DFT results

Ta5Mo (space group P-3m1), (10-10) surface, 15.9 Å film | r2SCAN+SOC | electronic density of states near the Fermi level (within about 0.2 eV) 1.168 states/eV per atom
hexagonal barium nickel trioxide (space group P6$_3$mc), tantalum at the nickel position, 1 in 6 | PBEsol | unit-cell edge length a 5.642 Å | cell length c 4.848 Å | ⟨d⟩ from the doped site to its 6 NNs 1.992 Å | ΔV$_{atom}$/V$_{atom}$ 3.150 %
PdSnS (space group P213), (001) surface, 12.2 Å film | HSE06 | surface energy 0.60 J/m^2
LuAlSi (space group Cmcm), neutral Si vacancy, 36-atom cell, from the pure elements | PBEsol | ΔE$_f$ 1.68 eV